{"formula": "(110) surface of NiAl, initially bare, with 4.3 chlorine atoms added per square nanometer", "case": "recoil ejection of Al from the surface, kick along the outward normal to the Al atom, which has 6 Al-Ni, 4 Al-Al and 1 Al-Cl bonds to the surface and lies 1.92 Å below the highest atom, 0.92 nm² cell at 0 K, one trajectory after a recoil of 9.264 eV", "xc": "r2SCAN molecular dynamics", "site-projected magnetic moment of the Al (atomic spheres) at 62.24 fs [μB]": 0.00, "site-projected magnetic moment of the Al (atomic spheres) at 75.4 fs [μB]": 0.00, "site-projected magnetic moment of the Al (atomic spheres) at 89.4 fs [μB]": 0.00, "site-projected magnetic moment of the Al (atomic spheres) at 104.1 fs [μB]": 0.06, "site-projected magnetic moment of the Al (atomic spheres) at 121.49 fs [μB]": 0.08, "site-projected magnetic moment of the Al (atomic spheres) at 141.69 fs [μB]": 0.09}
{"formula": "(111) surface of aluminum, initially bare, with 3.6 oxygen atoms added per square nanometer", "case": "recoil ejection of Al from the surface, kick along the outward normal to the Al atom, which has 6 Al-Al and 2 Al-O bonds to the surface and lies 0.61 Å below the highest atom, 0.83 nm² cell at 0 K, one trajectory after a recoil of 6.779 eV", "xc": "r2SCAN molecular dynamics", "site-projected magnetic moment of the Al (atomic spheres) at 66.47 fs [μB]": 0.00, "site-projected magnetic moment of the Al (atomic spheres) at 83.8 fs [μB]": 0.00, "site-projected magnetic moment of the Al (atomic spheres) at 104.8 fs [μB]": 0.10, "site-projected magnetic moment of the Al (atomic spheres) at 128.79 fs [μB]": 0.10}